First-principles data

| compound | case | method | remark | result |
|---|---|---|---|---|
| amorphous oxide of In and Zn in the atomic ratio 1:2 | O atom (bonded to 2 In and 2 Zn; 3.13 Å from the defect) at an O vacancy with one H 2.4 Å away (charge -1; as H on metal; the missing O was bonded to 2 In and 2 Zn; the metals nearest to the vacant site are In at 1.8 Å, Zn at 2.2 Å, In at 2.4 Å, Zn at 2.4 Å and Zn at 3.5 Å) | r2SCAN | not checked against measurements; a learned potential made the glass; it may ionize in a larger cell; metals trap two of the electrons, and in HSE06 such forms are almost never as stable as charge +1; without the cell's charged background, about 0.2 eV higher per unit of positive charge; with the core hole its sign may differ | initial-state ΔBE(O 1s) vs. the O mean in the defect-free film 0.19 eV; O 1s binding energy shift in the initial-state approximation, relative to the same atom without the defect -0.14 eV |
| wurtzite AlN | sodium-for-aluminum substitution (NaAl), charge -1, spin 1/2, about Cs symmetry, nucleus: Al with 4 N at 1.88 to 1.90 Å, 4.57 Å from the atom with the most spin, mean of 2 alike | HSE06 | - | ²⁷Al quadrupolar coupling constant -2.32 MHz; EFG asymmetry parameter η 0.82; net unpaired spin inside the atomic Voronoi polyhedron 0.004 electrons; net p-electron spin within the atom's projector augmented-wave sphere 0.003 electrons; d-projected spin magnetization within the atom's PAW sphere 0.001 electrons |